Calculated properties

In3Pd2La2 (space group C2/m, #12) | r2SCAN | shear modulus μ: 24.1 GPa | Young's modulus of elasticity: 65.5 GPa | Poisson ratio: 0.36 | theoretical density: 8.22 g/cm³ | bulk modulus −V(∂P/∂V): 74.8 GPa | Ranganathan–Ostoja-Starzewski anisotropy index: 0.92
TaTi3C4 (space group Pm-3m, #221) | r2SCAN | per-atom electron population of the occupied Ti(3d) states: 2.7 | per-atom electron population of the occupied Ta(5d) states: 3.7 | per-atom electron population of the occupied C(2p) states: 3.4 | normalized first moment of the occupied C 2p projected density of states about EF: -3.77 eV
ScMgNaBr6 (space group P-31c, #163) | r²SCAN+rVV10 | in-plane (ab) electron effective mass: 7.7 m0
Ni4Mg3Sc (space group P4/mmm, #123) | r2SCAN | relative change in magnetic moment per unit volumetric strain, (dM/M)/(dV/V): 4.12 | bulk modulus −V(∂P/∂V): 97.1 GPa
Rb2TiCl4 (space group I4/mmm) | r²SCAN+U+rVV10 shifted to the HSE06 gap | index of refraction at 589 nm for light polarized perpendicular to the c-axis: 1.71 | refractive index along the c axis at 589 nm: 1.70
Zn2Tl3NaF8 (space group P-3m1, #164) | r²SCAN shifted to the HSE06 gap | index of refraction at 589 nm for light polarized perpendicular to the c-axis: 1.73 | refractive index along the c axis at 589 nm: 1.77
Cd2YSbO6 (space group R3, #146) | r²SCAN shifted to the HSE06 gap | index of refraction at 589 nm for light polarized perpendicular to the c-axis: 2.02 | refractive index along the c axis at 589 nm: 1.98
Sr2AuZn (space group P21/m) | r2SCAN | Vzz at the Zn nucleus: 4.26 ×10²¹ V/m² | asymmetry parameter η of the Zn EFG tensor: 0.59 | magnitude of CQ(Zn): 12.6 MHz | highest nuclear quadrupole resonance frequency of zinc: 3.55 MHz